Simulation summary

substitutional N at the O site in a-InGaZnO with In:Ga:Zn = 1:1:2, at an O site originally bonded to Zn at 1.97 Å, Zn at 2.07 Å, In at 2.13 Å, In at 2.29 Å | HISS (remark: a learned potential made the glass; not checked against measurements, and a related check on crystals missed; a single hole may be bound too weakly; one site in one model) | donor ionization energy (+1/0) 1.46 eV | charge-state transition level (0/-1) under the CBM 1.31 eV | charge-state transition level (+1/0) referenced to the VBM 1.88 eV | acceptor ionization energy (0/-1) 2.03 eV
gas-phase ion-pair formation e⁻ + MoO(OMe) → Mo(OMe)⁺ + O⁻ + e⁻ | B2GP-PLYP-D3(BJ)//ωB97X-D3(BJ) (remark: not checked against measurements) | minimum energy thermochemically required for the reaction at 0 K 12.61 eV
electron-attachment-induced fragmentation of gaseous Mg(NH<sub>2</sub>) into NH<sub>2</sub>⁻ and a neutral magnesium atom | PBE0-D3(BJ)//ωB97X-D3(BJ) (remark: not checked against measurements) | minimum energy thermochemically required for the reaction at 0 K 1.37 eV
alpha-quartz silicon dioxide, boron–vacancy defect pair (B<sub>Si</sub>–V<sub>O</sub>), in its lowest form at each charge | DD-r²SCAN (remark: not checked against measurements) | lowest diagonal component of the elastic dipole tensor in its principal axes, for charge state +1 and a Fermi level at the valence band edge (positive if it swells the crystal) -7.4 eV | middle principal elastic dipole moment at charge +1, Fermi level at VBM (sign convention: positive expands the crystal) -3.1 eV | most positive principal value of the elastic dipole tensor for charge state +1, Fermi level pinned at the VBM (positive for an expansive defect) 3.8 eV
Dy-doped polar orthorhombic HfO<sub>2</sub> (Pca2₁) with Dy on 12.5% of cation sites and charge-compensating vacancies on 3.12% of O sites, stress-free, one quasi-random Hf28Dy4O62 cell | r²SCAN+rVV10 | density 10.157 g cm⁻³ | effective polar phonon frequency 290 cm^-1
arsenic(III) selenide [C2/m], substitutional indium on the arsenic site (In<sub>As</sub>), on the 4i site with 6 Se neighbours at a mean 2.68 Å | HSE06 (remark: this charge state isn't settled) | nearest-neighbour In–Se distance, charge state 0 2.68 Å | off-center distance of the In dopant, charge state 0 0.06 Å | nearest-neighbour In–Se distance, charge state -2 2.71 Å | off-center distance of the In dopant, charge state -2 0.26 Å
SiH<sub>2</sub>CH<sub>3</sub>* → SiHCH<sub>3</sub>* + H* on the Si-terminated NiSi<sub>2</sub>(111) surface | RPBE//rev-vdW-DF2 (remark: not checked against measurements) | reaction energy at infinite separation of the adsorbed species 0.12 eV
an extra Mo atom in amorphous Al2O3, charge +4, mean over cells' lowest sites | r²SCAN (remark: this method missed its lab check; a learned potential made the glass) | d<sub>min</sub>(Mo–X), X = any neighbouring atom 1.88 Å
breaking of the Ge-Si bond in a cluster model of SiGe, GeH<sub>3</sub>-SiH<sub>3</sub>, on reaction with HF in the aqueous phase, 3 further explicit waters, etchant at 1 mol/L, direct path with no adduct | ωB97M-V/SMD//B3LYP-D4 (remark: this method missed its lab check; ωB97M-V's barriers for Ge and SiGe are far above those from measured etch rates) | activation free energy at 25 °C (largest rise from the reactants or any earlier minimum) 169.6 kJ mol⁻¹ | log10 of the pseudo-first-order Eyring rate constant per bond in s⁻¹ at 25 °C and 1 mol/L etchant -16.9 | log_10 of the second-order transition-state theory rate constant per bond in M⁻¹ s⁻¹ (25 °C, dilute limit) -16.9
the reaction C2H5* → C2H4* + H* on Si-terminated tetragonal MoSi2(112) | optB88-vdW//rev-vdW-DF2 (remark: not checked against measurements) | reaction energy at infinite separation of the adsorbed species 0.31 eV
the reaction CH3CH2CH3* → CH3CH2CH2* + H* on Si-terminated TaSi2(10-12) | r²SCAN+rVV10//rev-vdW-DF2 (remark: not checked against measurements) | reaction energy at infinite separation of the adsorbed species -0.39 eV
amorphous InGaZnO4, In atom (bonded to 4 O; to 5 O without the defect; 1.91 Å from the defect) at an O vacancy (charge 0; the missing O was bonded to 2 In and 1 Ga; nearest metals In at 1.9 Å, In at 1.9 Å, Ga at 3.0 Å, In at 3.1 Å and Ga at 3.5 Å) | r²SCAN (remark: not checked against measurements; a learned potential made the glass; with the core hole its sign may differ) | initial-state In 1s core-level binding energy shift relative to the In average in the defect-free film 0.01 eV | initial-state chemical shift of the In 1s XPS binding energy from the same atom's defect-free value 0.14 eV
Al(N)3 dangling-bond defect near the interfaces of Si<sub>3</sub>N<sub>4</sub> with the polar faces of Al<sub>0.25</sub>Ga<sub>0.75</sub>N, 0.7 Å into the Al0.25Ga0.75N from interface 1, the metal face, (0001), of Al0.25Ga0.75N against Si3N4, total charge 0, reaction: Al-H + H′2 → Al-H′ + HH′ | r²SCAN (remark: one path at one site in one model; not checked against measurements) | reaction energy ΔE<sub>r</sub> (E<sub>FS</sub> − E<sub>IS</sub>) 0.00 eV
platinum dialuminide [Fm-3m], fluorite-type structure, in tension along [110], other stresses relaxed | r²SCAN | lowest phonon frequency at 12.5% tensile strain (small-supercell wavevectors, translational modes excluded, negative if imaginary) 1.02 THz | lowest phonon frequency at 17.5% tensile strain (small-supercell wavevectors, translational modes excluded, negative if imaginary) -0.58 THz
monoclinic hafnium dioxide [P2<sub>1</sub>/c], nitrogen at an interstitial site (N<sub>i</sub>), charge +3, atom: O with 1 N at 1.28 Å and 3 Hf at 2.29 to 2.61 Å, 1.3 Å from the defect | r²SCAN | QTAIM atomic charge of O in the ground state -0.73 e
gaseous ClCN, name: cyanogen chloride | CCSD(T)//ωB97X-D3(BJ) (remark: not checked against measurements) | anion vertical detachment energy 3.58 eV